Computed values

Within rev-vdW-DF2//r2SCAN+rVV10, the reaction [C3H2N2]H* + MoCl5 → [C3H2N2]MoCl4* + HCl at a full inhibitor layer of imidazole (bound by imidazole → C3H3N2* + ½ H2; 6.1 per nm²) on W(110) (clean surface) (A = 1.48 nm² per cell) (remark: not checked against measurements; from a constrained structure, not a true saddle; the adsorbed precursor is ionized, so this holds only at about one per cell) is found to have a surface reaction barrier starting from the adsorbed state of 2.36 eV.
The reaction Ir(acac)3 → IrC5H7O2* + C5H7O2* + C5H7O2* (in which further bonds part too; Ir(acac)3 = tris(acetylacetonato)iridium) on pristine TiN(100) (A = 1.78 nm² per cell) was studied in r2SCAN+rVV10 (remark: this method missed its lab check on barriers; a structure isn't fully relaxed; the adsorbed molecule has a nearly broken bond), where its surface reaction barrier starting from the adsorbed state equals 0.28 eV.
Within r2SCAN+rVV10, the reaction Ru(dmbd)(CO)3 → Ru(dmbd)(CO)2* + CO (Ru(dmbd)(CO)3 = tricarbonyl(2,3-dimethylbutadiene)ruthenium) on chlorinated m-HfO₂(1̄11) (2.3 terminal Cl/nm², 6.9 bridging Cl/nm²) (A = 1.31 nm² per cell) (remark: this method missed its lab check on barriers; includes the strain of a crowded layer) is found to have a surface reaction barrier starting from the adsorbed state of 1.74 eV and a TS energy relative to separated reactants of 1.12 eV.
The reaction CoCp(CO)2 → Co(CO)2* + C5H5* (CoCp(CO)2 = dicarbonyl(cyclopentadienyl)cobalt) on bare Cu(111) (0.88 nm² cell) was studied in optB88-vdW//r2SCAN+rVV10 (remark: r2SCAN+rVV10 missed its lab check on barriers; a lower path may exist; a structure isn't fully relaxed; its electronic state is in doubt; the path was followed in a higher electronic state; the saddle may be that of another motion), where its surface reaction barrier starting from the adsorbed state equals 0.56 eV and its TS energy relative to separated reactants equals -0.39 eV.
Within r2SCAN+rVV10, the reaction O-H* + Mo(C6H6)2 → O-Mo(C6H6)(C6H6·H)* on wurtzite CoO(0001) with 5.7 bridging OH per nm² (a model of native cobalt oxide) (A = 1.40 nm² per cell) (remark: this method missed its lab check on barriers; a lower path may exist) is found to have a surface reaction barrier starting from the adsorbed state of 1.64 eV.
Within r2SCAN+rVV10, the reaction O-H* + Ir(MeCp)(chd) → O-Ir(chd)* + MeCpH (Ir(MeCp)(chd) = (1,3-cyclohexadiene)(methylcyclopentadienyl)iridium) on methylated amorphous SiO2 (a model of SiOCH), with 2.8 Si-CH3 and 1.4 OH per nm² (1.45 nm² cell) (remark: this method missed its lab check on barriers; one patch of a glass that a learned potential made; the slab may have a lower form) is found to have a surface reaction barrier starting from the adsorbed state of 1.57 eV and a TS energy relative to separated reactants of 0.76 eV.
The reaction [C6H5N]H* + MoO2(acac)2 → [C6H5N]MoO2(acac)* + Hacac (MoO2(acac)2 = bis(acetylacetonato)dioxomolybdenum) at a full inhibitor layer of aniline (bound by aniline + OH* → C6H6N* + H2O; 4.5 per nm²) on a-Al₂O₃ slab with 7.2 surface OH per nm² (A = 1.11 nm² per cell) was studied in r2SCAN+rVV10 (remark: not checked against measurements; crowded by its periodic images; from a constrained structure, not a true saddle; one patch of a glass that a learned potential made; the slab has a lower form), where its surface reaction barrier starting from the adsorbed state equals 4.73 eV.
The reaction PH2(tBu) → PH(tBu)* + H* (PH2(tBu) = (tert-butyl)phosphine) on chlorine-passivated Si₀.₅Ge₀.₅(100)-(2×1) surface with a single Cl on every dimer atom (A = 1.22 nm² per cell) was studied in r2SCAN+rVV10 (remark: this method missed its lab check on barriers; a lower, reacted state exists; one random arrangement of the alloy), where its surface reaction barrier starting from the adsorbed state equals 1.08 eV.
The reaction Hf(NMe2)4 → C8H23HfN4* + H* (by C-H scission, on the surface's metal atoms; Hf(NMe2)4 = tetrakis(dimethylamido)hafnium) on bare W₂N(001) (tetragonal, β-Mo₂N-type) (A = 1.46 nm² per cell) was studied in RPBE//r2SCAN+rVV10 (remark: r2SCAN+rVV10 missed its lab check on barriers; its electronic state is in doubt; the slab has a lower form), where its surface reaction barrier starting from the adsorbed state equals 0.55 eV and its TS energy relative to separated reactants equals -0.03 eV.
Within ωB97M-V//r2SCAN+rVV10, the reaction Si-H* + Hf(MeCp)2Me(OMe) → Si-Hf(MeCp)2(OMe)* + CH4 (Hf(MeCp)2Me(OMe) = methoxo(methyl)bis(methylcyclopentadienyl)hafnium) on Si(100)-(2×1):NH₂,H (one pair per dimer, NH₂ confined to one side of the dimer row) (A = 1.18 nm² per cell) (remark: r2SCAN+rVV10 missed its lab check on barriers; crowded by its periodic images) is found to have a surface reaction barrier starting from the adsorbed state of 1.83 eV.
Within rev-vdW-DF2//r2SCAN+rVV10, the reaction Ru(PhEt)(Et-chd) → Ru(PhEt)* + Et-chd (Ru(PhEt)(Et-chd) = (1-ethyl-1,4-cyclohexadiene)(ethylbenzene)ruthenium) on amorphous Si₃N₄ surface with 4.3 F atoms and 4.3 NH groups per nm² (A = 1.16 nm² per cell) (remark: r2SCAN+rVV10 missed its lab check on barriers; a higher saddle may lie on the way; a lower path may exist; an approximate top, which may be no true saddle; crowded by its periodic images; its edge-sharing tetrahedra may be unusually reactive; one patch of a glass that a learned potential made; the slab has a lower form) is found to have a surface reaction barrier starting from the adsorbed state of 1.99 eV.
Within optB88-vdW//r2SCAN+rVV10, the reaction Ru(dmbd)(CO)3 → RuC9H10O3* (in which its C bonds to the surface's O; Ru(dmbd)(CO)3 = tricarbonyl(2,3-dimethylbutadiene)ruthenium) on a-InGaZnO₄ slab with 6.9 surface OH per nm² (A = 1.16 nm² per cell) (remark: r2SCAN+rVV10 missed its lab check on barriers; one patch of a glass that a learned potential made; the slab has a lower form) is found to have a surface reaction barrier starting from the adsorbed state of 0.96 eV and a TS energy relative to separated reactants of -0.06 eV.
The reaction Cu(hfac)2 → C10HCuF12O4* + H* (by C-H scission; Cu(hfac)2 = bis(hexafluoroacetylacetonato)copper) at a full inhibitor layer of (dimethylamino)trimethylsilane (bound by SiMe3(NMe2) → SiC5H14N* + ½ H2; 1.9 per nm²) on Ru(0001) (clean surface) (A = 1.57 nm² per cell) was studied in rev-vdW-DF2//r2SCAN+rVV10 (remark: not checked against measurements; an unconfirmed saddle; the adsorbed precursor is ionized, so this holds only at about one per cell; the inhibitors move aside, over an unknown barrier), where its surface reaction barrier starting from the adsorbed state equals 1.06 eV.
Within RPBE//r2SCAN+rVV10, the reaction Ru(acac)3 → C15H20O6Ru* + H* (by C-H scission; Ru(acac)3 = tris(acetylacetonato)ruthenium) on Co(0001) (clean surface) (A = 1.47 nm² per cell) (remark: r2SCAN+rVV10 missed its lab check on barriers; a higher saddle may lie on the way; crowded by its periodic images; the adsorbed molecule has a nearly broken bond) is found to have a surface reaction barrier starting from the adsorbed state of 1.15 eV.
The reaction Mo(CO)2(NO)* + H2 → MoH(CO)2(NO)* + H* (with that H on an atom that held the fragment) on hydroxylated monoclinic ZrO2(-111), with 4.5 bridging OH per nm², carrying the product of O-H* + Mo(MeCp)(CO)2(NO) → O-Mo(CO)2(NO)* + MeCpH (1.33 nm² cell) was studied in rev-vdW-DF2//r2SCAN+rVV10 (remark: not checked against measurements; the reference surface relaxed to a lower form), where its surface reaction barrier starting from the adsorbed state equals 0.56 eV, its TS energy relative to separated reactants equals 0.49 eV and its ΔE, separated reactants → adsorbed products equals -0.71 eV.
The reaction O-H* + MoF6 → O-MoF5* + HF (with that O pulled off the surface in the product's settled form) on wurtzite ZnO(0001) surface hydroxylated with 5.6 OH/nm² at bridging sites (A = 1.08 nm² per cell) was studied in HSE06-D3(BJ)//r2SCAN+rVV10 (remark: r2SCAN+rVV10 missed its lab check on barriers; includes a rearrangement of the surface; the polar slab has an unscreened field; the saddle may be that of another motion), where its surface reaction barrier starting from the adsorbed state equals 1.03 eV.
The reaction C4H12NSi* + H2O → C4H13NSi + OH* at a full inhibitor layer of bis(dimethylamino)dimethylsilane (bound by SiMe2(NMe2)2 → SiC4H12N* + C2H6N*; 1.3 per nm²) on bare C54-phase TiSi₂(001) (A = 1.57 nm² per cell) was studied in rev-vdW-DF2//r2SCAN+rVV10 (remark: r2SCAN+rVV10 missed its lab check on layers' densities and losses; the slab has a lower form), where its surface reaction barrier starting from the adsorbed state equals 0.55 eV, its TS energy relative to separated reactants equals -0.12 eV, its ΔE, separated reactants → adsorbed products equals -1.14 eV, its reaction energy from the separated reactants to the separated products equals 0.02 eV and its desorption energy of the gaseous by-product equals 1.16 eV.
Within optB88-vdW//r2SCAN+rVV10, the reaction Mo(MeCp)(CO)2(NO) → Mo(MeCp)(CO)(NO)* + CO (Mo(MeCp)(CO)2(NO) = dicarbonyl(methylcyclopentadienyl)(nitrosyl)molybdenum) on a-Ta₂O₅ slab with 4.7 surface OH per nm² (A = 1.27 nm² per cell) (remark: r2SCAN+rVV10 missed its lab check on barriers; one patch of a glass that a learned potential made; other bonds change too; the slab has a lower form) is found to have a surface reaction barrier starting from the adsorbed state of 1.43 eV and a TS energy relative to separated reactants of 0.00 eV.
The reaction Ru(acac)(CO)2* + H2 → RuH(CO)2* + Hacac on Cu2O(100) with 5.6 bridging OH per nm² (a model of copper's native oxide), carrying the product of O-H* + Ru(acac)2(CO)2 → O-Ru(acac)(CO)2* + Hacac (A = 1.43 nm² per cell) was studied in r2SCAN+rVV10 (remark: not checked against measurements; a lower path may exist; the precursor's own reaction is doubtful; the reference surface relaxed to a lower form; the surface rearranged as it relaxed), where its surface reaction barrier starting from the adsorbed state equals 1.33 eV and its TS energy relative to separated reactants equals 0.89 eV.
The reaction MoO2Cl2 → MoO2Cl* + Cl* at a full inhibitor layer of pyridine (bound by pyridine → C5H4N* + ½ H2; 4.6 per nm²) on bare Mo(110) (1.54 nm² cell) was studied in optB88-vdW//r2SCAN+rVV10 (remark: not checked against measurements; the adsorbed precursor is ionized, so this holds only at about one per cell), where its surface reaction barrier starting from the adsorbed state equals 0.96 eV.
The reaction MoO2(acac)* + H2 → MoHO(OH)(acac)* on amorphous TiO₂ with 4.1 OH per nm² after the reaction O-H* + MoO₂(acac)2 → O-MoO₂(acac)* + Hacac (A = 1.46 nm² per cell) was studied in optB88-vdW//r2SCAN+rVV10 (remark: not checked against measurements; one patch of a glass that a learned potential made; the precursor's own reaction is doubtful), where its surface reaction barrier starting from the adsorbed state equals 2.03 eV, its TS energy relative to separated reactants equals 1.90 eV and its reaction energy to the adsorbed products relative to the separated reactants (annealed surface) equals 0.93 eV.
Within r2SCAN+rVV10, the reaction Mo(cht)(CO)3 → MoC10H8O3* (in which its C bonds to the surface's N; Mo(cht)(CO)3 = tricarbonyl(cycloheptatriene)molybdenum) on distorted cubic TaN(100), bare (A = 1.54 nm² per cell) (remark: this method missed its lab check on barriers; a structure isn't fully relaxed; its electronic state is in doubt; the adsorbed molecule has a nearly broken bond; the ideal slab's distortion is peculiar to this cell) is found to have a surface reaction barrier starting from the adsorbed state of 1.68 eV.
Within optB88-vdW//r2SCAN+rVV10, the reaction O-H* + HfCp(NMe2)3 → O-Hf(NMe2)3* + CpH (with further changes of bonds; HfCp(NMe2)3 = (cyclopentadienyl)tris(dimethylamido)hafnium) on hydroxylated rutile SnO2(110), with 4.7 terminal OH and 4.7 bridging OH per nm² (1.29 nm² cell) (remark: r2SCAN+rVV10 missed its lab check on barriers; a higher saddle may lie on the way; a lower path may exist; an electron probably moves on adsorption; sensitive to the slab's thickness) is found to have a surface reaction barrier starting from the adsorbed state of 0.99 eV.
Within rev-vdW-DF2//r2SCAN+rVV10, the reaction Ru(dmbd)(CO)3 → RuC9H10O3* (in which the surface's O-H bond parts; Ru(dmbd)(CO)3 = tricarbonyl(2,3-dimethylbutadiene)ruthenium) on hydroxylated (0001) face of hexagonal La₂O₃ at an areal OH density of 10.0 nm⁻² (A = 1.20 nm² per cell) (remark: r2SCAN+rVV10 missed its lab check on barriers; the slab has a lower form; the surface has many forms, and lower ones may exist) is found to have a surface reaction barrier starting from the adsorbed state of 0.56 eV and a TS energy relative to separated reactants of -0.08 eV.